Compound	Symmetry	System	Theory	Mean outward displacement of first-shell atoms from the defect site [Å]	Largest displacement of a host atom [Å]
WRuCo$_{2}$	P4/mmm, no. 123	neutral V$_{Co}$ center, 32-atom simulation cell	DFT-r2SCAN	-0.016	0.064
Ru$_{2}$IrCuAl$_{4}$	P4/mmm, no. 123	neutral Cu$_{Ru}$ center (site 2 of 2), 32-atom simulation cell	DFT-r2SCAN	0.060	0.061
Ga$_{3}$Al$_{3}$PAs$_{5}$	Pm, no. 6	neutral V$_{As}$ center (site 5 of 5), 24-atom simulation cell	DFT-r2SCAN	-0.123	0.274
BaCoF$_{6}$	R-3m, no. 166	neutral V$_{Ba}$ center, 32-atom simulation cell	DFT-r2SCAN	0.096	0.174
CaY2SnN	P4/mmm	neutral Ca-on-Y antisite, 30-atom cell	DFT-r2SCAN	0.047	0.047
SnGeSe$_{3}$	P2$_{1}$/c, no. 14	neutral Ge$_{Sn}$ center, 40-atom simulation cell	r2SCAN+rVV10	-0.036	0.118
Sc$_{2}$SbS	R3m, no. 160	neutral V$_{Sc}$ center (site 2 of 2), 28-atom simulation cell	DFT-r2SCAN	0.091	0.093
La$_{3}$CrAlS$_{7}$	P6$_{3}$, no. 173	neutral V$_{S}$ center (site 2 of 3), 24-atom simulation cell	DFT-r2SCAN	0.001	0.112
HfSeTe	C2/m, no. 12	neutral V$_{Te}$ center, 36-atom simulation cell	r2SCAN+D3(BJ)	0.347	0.368
Ti$_{2}$AgAl$_{3}$	Amm2, no. 38	neutral V$_{Al}$ center (site 3 of 3), 36-atom simulation cell	DFT-r2SCAN	-0.005	0.088
TaMo$_{2}$Si$_{6}$	C222, no. 21	neutral V$_{Ta}$ center, 36-atom simulation cell	DFT-r2SCAN	-0.081	0.147
TiTaIr$_{2}$Co$_{4}$	Pmm2, no. 25	neutral Ir$_{Ti}$ center, 32-atom simulation cell	DFT-PBEsol	-0.026	0.056